{"formula": "MgNi4As2", "sg": "P42/mnm, No. 136", "xc": "DFT (PBEsol)", "average volume per atom [Å3/atom]": 13}